Computed values

unsupported 6-cation-layer HfO₂ (101) slab cleaved from the tetragonal P42/nmc phase, orientation given for a 3.6 × 3.6 × 5.2 Å bulk cell, uncapped, samarium doping in the second cation plane, 2 Sm in place of Hf with 1 oxygen vacancy per 45 Å² cell by r2SCAN+rVV10 (remark: this method missed its lab check; the doped film is only metastable; the doped film is only metastable with the dopants in the middle) -> segregation energy from the film's middle (negative if favorable) -0.505 eV per Sm